Computed values

Calculations on β-Al0.25In0.25Ga1.5O3/β-Al0.25Ga1.75O3 on β-Al0.75In0.25GaO3(−201) with a dielectric-dependent hybrid + SOC (remark: this method failed a lab check: barrier for holes) yield a band offset VBM(β-Al0.25In0.25Ga1.5O3) − VBM(β-Al0.25Ga1.75O3) of 0.0964 eV.
Calculations on Al3W on top of a-SiO2 with r²SCAN (remark: a learned potential made the glass) yield an effective work function of 4.00 eV, a separated-electrode WF of 4.24 eV and an unrelaxed work of separation of 0.612 J/m^2.
With r²SCAN, we obtain for AuRe on amorphous SiO2 (remark: a learned potential made the glass) an effective work function of 4.46 eV, a separated-electrode WF of 4.72 eV and an unrelaxed work of separation of 0.139 J/m^2.
With r2SCAN+rVV10, we obtain for palladium monogermanide (011) on a titanium nitride (100) substrate an ideal work of separation (W_sep) of 1.33 J/m^2, a smallest cross-interface atomic separation of 2.10 Å and a ΔΦ (PdGe relative to TiN) of 1.77 eV.
Calculations on CaSi on ZnS(001) with r2SCAN with HSE06 band edges (remark: this method failed a lab check: a barrier's change between two contacts on one III–V crystal; this method failed a lab check: a barrier's change between two nitrides or other such compounds on Si or Ge) yield a Schottky barrier height for electrons of 0.756 eV and a Schottky barrier height for holes of 2.60 eV.
With r2SCAN+rVV10, we obtain for RuAl2(111) on a CsS(011) substrate an ideal work of separation (W_sep) of 0.915 J/m^2, a smallest cross-interface atomic separation of 2.24 Å and a dipole potential step across the interface of 1.42 eV.
With r2SCAN+rVV10 with HSE06 band edges, we obtain for 1L-tungsten ditelluride/1L-zirconium diselenide (remark: unreliable, as it has next to no gap) a band offset CBM(WTe2) − CBM(ZrSe2) of 1.17 eV.
Calculations on cubic cadmium sulfide (100) on a Cs2Se3(010) substrate with r2SCAN+rVV10 yield an ideal work of separation (W_sep) of 0.552 J/m^2, a smallest cross-interface atomic separation of 2.78 Å and a dipole potential step across the interface of 2.65 eV.
With r2SCAN with HSE06 band edges, we obtain for Ti3Hf on top of a-ZrO2 (remark: a learned potential made the glass; doubtful) a Schottky barrier height for holes of 4.18 eV.
Calculations on gold(100) on a praseodymium oxyselenide (0001) substrate with r2SCAN+rVV10 yield a smallest cross-interface atomic separation of 2.32 Å and a dipole potential step across the interface of 1.27 eV.
Calculations on the interface between a-Zr0.7Al0.3O1.85 and gallium nitride with dielectric-dependent PBE0 (remark: a learned potential made the glass) yield a computed band-gap energy of the gate insulator of 6.03 eV.
With r2SCAN+rVV10, we obtain for silver(111) on top of dimolybdenum nitride (001) a separation work of 2.22 J/m^2, an effective work of adhesion min(W_sep, 2γ_metal) of 2.22 J/m^2, an angle of contact of 37.8 ° and an interface spacing of 2.39 Å.
Calculations on AlGaN (Al fraction 0.125)/gallium nitride (substrate: GaN(0001)) with HSE06 + SOC yield a band offset CBM(GaN) − CBM(Al0.125Ga0.875N) of -0.128 eV, a computed band gap E_g of Al0.125Ga0.875N of 3.47 eV and a computed band gap E_g of GaN of 3.22 eV.
Calculations on LaW on top of a-HfO2 with r²SCAN (remark: a learned potential made the glass) yield a separated-electrode WF of 2.69 eV and an unrelaxed work of separation of 2.78 J/m^2.
With r2SCAN+rVV10, we obtain for hafnium tritelluride (001) on a hexagonal cadmium selenide (11-20) substrate (remark: this method failed a lab check: work of separation) an ideal work of separation (W_sep) of 0.227 J/m^2.
Calculations on cubic TaRbO3 with r²SCAN yield a bulk elastic modulus of 205 GPa.